{"compound": "LaThTaN4", "space_group": "I4mm", "method": "r²SCAN", "La 5d electron count per atom (filled states)": 1.5, "band center ε_5d − E_VBM of occupied La states [eV]": -2.63, "La 4f electron count per atom (filled states)": 0.2, "band center ε_4f − E_VBM of occupied La states [eV]": -1.67, "Th 6d electron count per atom (filled states)": 1.6, "band center ε_6d − E_VBM of occupied Th states [eV]": -3.07}